hafnon (HfSiO$_4$), interstitial Cu (Cu$_{\mathrm{i}}$) diffusion, path: the lowest for long-range travel along one line, charge +2 by DFT (r2SCAN) (remark: not checked against measurements) → E$_{mig}$ 0.32 eV, migration volume (positive if pressure raises the barrier) 0.7 Å³
TaN in P$\bar{6}$m2, hexagonal, interstitial W (W$_{\mathrm{i}}$) diffusion by HSE06 on r²SCAN geometries (remark: not checked against measurements; a hybrid on so coarse a k-mesh is unreliable in a metal) → activation energy for migration within the (001) plane 2.05 eV
HfN in Fm$\bar{3}$m, cubic, interstitial Mo (Mo$_{\mathrm{i}}$) diffusion by optB86b-vdW on r²SCAN geometries (remark: not checked against measurements) → barrier to long-range 3D migration 1.46 eV, dissolution energy of Mo at the rate-limiting saddle point (reference: bulk molybdenum) 11.92 eV
Pd$_2$Si in P$\bar{6}$2m, hexagonal, interstitial Si by DFT (r2SCAN) (remark: this method missed its lab check on diffusion in compounds; the crystal distorts easily, so it may depend on the cell) → activation energy for migration along [001] 0.00 eV, activation energy for diffusion along c (formation + migration), stoichiometric crystal at 300 °C 0.55 eV
TiB$_2$ in P6/mmm, hexagonal, interstitial Mo (Mo$_{\mathrm{i}}$) diffusion by DFT (r2SCAN) (remark: not checked against measurements) → activation energy for migration within the (001) plane 0.92 eV, barrier to long-range 3D migration 1.91 eV, energy cost of the true interstitial over the most stable form, where it replaces a host atom on its site 0.15 eV, activation energy for migration as a true interstitial, with no stop on a host atom's site 0.76 eV
the V adatom on Al-terminated D022 Al3V(001), ideal cut, lowest-energy termination by RPBE (remark: the same calculation in r2SCAN missed its lab check on pure metals' adatoms; its lowest form is V on Al's site plus Al adatom; may not be converged with the cell's size; uses lower magnetic states in which it wasn't relaxed; this ideal face wouldn't be stable in equilibrium) → energy barrier to migration 1.63 eV, E$_a$ of diffusion, formation energy included, stoichiometric crystal at 300 °C 2.60 eV, saddle-point energy relative to the unreconstructed defect 0.58 eV
ZrB$_2$ in P6/mmm, hexagonal, vacancy-mediated migration of Ni, Zr-site substitutional–vacancy pair, vacancy also on the Zr site by HSE06 on r²SCAN geometries (remark: not checked against measurements; an upper bound; a lower path may be missing; a hybrid on so coarse a k-mesh is unreliable in a metal; activation energies built on it missed their lab check) → activation energy for migration within the (001) plane 4.21 eV
Ge, interstitial Au (Au$_{\mathrm{i}}$) diffusion, path: the lowest for long-range travel, charge +1 by DFT (r2SCAN) (remark: an unconfirmed saddle) → E$_{mig}$ 0.27 eV
Al, diffusion of the In$_{\mathrm{Al}}$-Vac$_{\mathrm{Al}}$ complex, path: the lowest for long-range travel by DFT (PBEsol) → E$_{mig}$ 0.70 eV
4H-SiC in P63mc, N migration by the interstitial mechanism, path: the lowest for long-range travel within one plane, charge -1 by hybrid DFT (HSE06) (remark: not checked against measurements) → E$_{mig}$ 2.68 eV
CuAu-I ordered InGaAs2 in P-4m2, Ni migration by the interstitial mechanism, an ordered alloy, path: the lowest for long-range travel, charge 0 by hybrid DFT (HSE06) (remark: not checked against measurements) → E$_{mig}$ 0.52 eV
the Rh vacancy on fcc Rh(331), ideal cut by RPBE (remark: the same calculation in r2SCAN missed its lab check on pure metals' adatoms) → diffusion barrier E$_m$ along [$\bar{1}$10] 1.06 eV, activation energy for diffusion parallel to [$\bar{1}$10] (sum of formation and migration energies) 1.58 eV, diffusion barrier E$_m$ perpendicular to [$\bar{1}$10] 1.85 eV, E$_a$ (E$_f$ + E$_m$) for diffusion across [$\bar{1}$10] 2.36 eV
Al adatom on Al/Ti-terminated D022 Al3Ti(112), bulk-terminated surface by RPBE (remark: the same calculation in r2SCAN missed its lab check on pure metals' adatoms; uses lower magnetic states in which it wasn't relaxed; this ideal face wouldn't be stable in equilibrium) → diffusion barrier E$_m$ along [11$\bar{1}$] 0.61 eV, effective diffusion barrier along [11$\bar{1}$], formation energy plus migration barrier, stoichiometric crystal at 300 °C 1.09 eV, diffusion barrier E$_m$ perpendicular to [11$\bar{1}$] 0.54 eV, ΔE$_f$ + ΔE$_m$ for diffusive transport perpendicular to [11$\bar{1}$], stoichiometric crystal at 300 °C 1.02 eV, migration barrier across [11$\bar{1}$] relative to the lowest metastable state on the path 0.17 eV
Cu, interstitial F (F$_{\mathrm{i}}$) diffusion, path: the lowest for long-range travel by RPBE → E$_{mig}$ 0.16 eV
fluorite-type CoSi$_2$, diffusion of the Nb$_{\mathrm{Co}}$-Vac$_{\mathrm{Co}}$ complex, path: the lowest for long-range travel by DFT (r2SCAN) (remark: not checked against measurements) → E$_{mig}$ 2.59 eV
HfZrO4 in Pc, Mn migration by the interstitial mechanism, an ordered alloy, path: the lowest for long-range travel along one line, charge 0 by hybrid DFT (HSE06) (remark: a change of spin could lower the barrier; not checked against measurements) → E$_{mig}$ 2.48 eV
diffusion of the Ti vacancy in bulk C54 TiSi2 by DFT (r2SCAN) (remark: this method missed its lab check) → E$_{mig}$ 3.84 eV
TiN in Fm$\bar{3}$m, cubic, vacancy-mediated migration of Co, N-site substitutional–vacancy pair, vacancy also on the N site by PBEsol on r²SCAN geometries (remark: not checked against measurements; activation energies built on it missed their lab check) → barrier to long-range 3D migration 2.55 eV, energy of the highest solute–vacancy exchange transition state above the lowest-energy solute–vacancy pair 1.01 eV
α-quartz SiO$_2$, interstitial P (P$_{\mathrm{i}}$) diffusion, path: the lowest for long-range travel along one line, charge -1 by DFT (PBEsol) (remark: not checked against measurements) → E$_{mig}$ 1.16 eV
diffusion of the interstitial H along the (211) twin boundary in θ-CuAl2 by DFT (PBEsol) (remark: not checked against measurements) → diffusion barrier along [01$\bar{1}$] 0.45 eV, migration energy in the plane, orthogonal to [01$\bar{1}$] 0.45 eV, migration barrier along the easiest direction, referenced to bulk 0.45 eV, migration barrier in the easiest direction minus the bulk's, plus the segregation energy 0.34 eV
Zr in P6$_3$/mmc, hexagonal, vacancy-mediated migration of Mo, Zr-site substitutional–vacancy pair, vacancy also on the Zr site by DFT (r2SCAN) (remark: not checked against measurements; a lower path may be missing) → activation energy for migration within the (001) plane 0.67 eV, upper bound on the 3D migration barrier 0.79 eV, energy of the highest solute–vacancy exchange transition state above the lowest-energy solute–vacancy pair 0.67 eV
Si, interstitial N (N$_{\mathrm{i}}$) diffusion, path: the lowest for long-range travel, charge -1 by DFT (PBEsol) → E$_{mig}$ 0.14 eV
Ir self-adatom on fcc Ir(111), bulk-terminated surface by RPBE (remark: the same calculation in r2SCAN missed its lab check) → energy barrier to migration 0.36 eV, activation energy of diffusion, formation plus migration 1.98 eV
NiSi in Pnma, Ag migration by the vacancy mechanism, on Si's site, paired with a vacancy of Si, axes b < a < c by RPBE on r²SCAN geometries (remark: not checked against measurements; an upper bound; activation energies built on it missed their lab check) → diffusion barrier along [010] 1.25 eV, upper bound on the 3D migration barrier 1.49 eV, energy of the highest solute–vacancy exchange transition state above the lowest-energy solute–vacancy pair 0.26 eV